Calculated properties

Q: What does PBEsol give for Cu2ZnIn2Se3S2 (space group Cm) (remark: doubtful: the gap is so narrow that the bands may be crossed or inverted)?
A: The calculated Eg (direct) is 0.051 eV.

Task: estimate the HSE06 result for orthorhombic PdCoTi4 (space group Cmmm).
Answer: calculated bandgap 0.00 eV